Computed values

We ran DFT-PBEsol on strontium silver sulfide (SrAg₂S₂) (space group I4/mmm, #139) (remark: doubtful) and found that its hole eff. mass (directional harmonic avg.) is 0.574 mₑ.
We ran HLE16 on Al2TeO6 (space group P-31m) (+3% biaxial strain in the (11-20) plane) (remark: doubtful) and found that its hole eff. mass (directional harmonic avg.) is 1.014 mₑ.
We ran r2SCAN+D3(BJ) on tin fluoride (SnF₄) (space group C2/c, #15) (remark: doubtful) and found that its hole eff. mass (directional harmonic avg.) is 1.686 mₑ.
When C₂N₂Se (space group Pbca, #61) is calculated with rVV10, the hole eff. mass (directional harmonic avg.) is 1.912 mₑ.